First-principles data

ZrTi2Se3H3I3 (Cm)
functional: r²SCAN+rVV10
computed band gap: 1.10 eV

LaCoZn (P-6m2), at the lattice parameters of LaIrZn
functional: DFT-HSE06
remark: doubtful: the cells may be in different spin or electronic states, so their differences needn't come from the stated change
magnetic moment: 0.45 μB/atom

NbCoGa2 (P4/mmm), -2% strain applied along the [100] axis
functional: DFT-r2SCAN
magnetic moment: 0.15 μB/atom

Ge2Si (I-4m2)
functional: DFT-PBEsol
lowest optical phonon at the zone centre (negative if imaginary): 79.91 cm⁻¹
mean lattice thermal conductivity at 300 K: 47.50 W/(m K)
lattice thermal conductivity across the c axis at 300 K: 51.20 W/(m K)
mean lattice thermal conductivity at 300 K with a single isotope of each element: 54.13 W/(m K)

AlYSn2 (I4/mmm)
functional: DFT-r2SCAN
resistivity at 300 K: 19.7 μΩ cm

KNaZnTe2 (I-4m2)
functional: DFT-PBEsol
hole mass (harmonic mean over directions): 0.530 m_e
shear modulus (Hill average): 7.99 GPa
Young's modulus (Hill average): 21.24 GPa
elastic constant C11: 42.10 GPa
elastic constant C12: 12.83 GPa

MgCdTeS (Pm), +3.6% shear strain between [001] and [010]
functional: DFT-r2SCAN
lowest optical phonon at the zone centre (negative if imaginary): 26.10 cm⁻¹

TiAgZn2 (Fm-3m)
functional: PET-OMat-S (machine-learned potential)
formation energy: -0.09 eV/atom